* SrNi3O6 (C2/m, #12): DFT (r2SCAN) maximum atomic magnetic moment μ_max 1.60 μB, μ_0M_s 0.00 T, magnetic energy difference ΔE = E_other − E_FM (lowest-energy other order) -7.6 meV per magnetic atom
* Rb2NaCeI6 (Fm-3m, #225): r2SCAN+U (remark: the magnetic order is undecided) maximum atomic magnetic moment μ_max 1.02 μB, μ_0M_s 0.02 T, magnetic energy difference ΔE = E_other − E_FM (lowest-energy other order) 0.0 meV per magnetic atom
* KMo2Se4 (Pmm2, #25): DFT (r2SCAN) maximum atomic magnetic moment μ_max 0.59 μB, μ_0M_s 0.00 T, magnetic energy difference ΔE = E_other − E_FM (lowest-energy other order) -6 meV per magnetic atom
* NaPuF4 (P-6, #174): DFT (r2SCAN) (remark: the magnetic order is undecided) maximum atomic magnetic moment μ_max 4.48 μB, μ_0M_s 0.24 T, magnetic energy difference ΔE = E_other − E_FM (lowest-energy other order) -1 meV per magnetic atom
* FeNiPd (Imm2, #44): DFT (r2SCAN) maximum atomic magnetic moment μ_max 3.24 μB, μ_0M_s 1.26 T, modulus of the electron spin polarization P(E_F) 40 %, magnetic energy difference ΔE = E_other − E_FM (lowest-energy other order) 55 meV per magnetic atom
* WMn2Co4Ge (I41/amd, #141): DFT (r2SCAN) maximum atomic magnetic moment μ_max 3.42 μB, μ_0M_s 1.42 T, modulus of the electron spin polarization P(E_F) 76 %, magnetic energy difference ΔE = E_other − E_FM (lowest-energy other order) 228 meV per magnetic atom
* Li4ZnIrO6 (C2, #5): DFT (r2SCAN) maximum atomic magnetic moment μ_max 1.13 μB, μ_0M_s 0.00 T, magnetic energy difference ΔE = E_other − E_FM (lowest-energy other order) -50 meV per magnetic atom
* Cs2CuO2 (Immm, #71): DFT (r2SCAN) maximum atomic magnetic moment μ_max 0.40 μB, μ_0M_s 0.00 T, magnetic energy difference ΔE = E_other − E_FM (lowest-energy other order) -22 meV per magnetic atom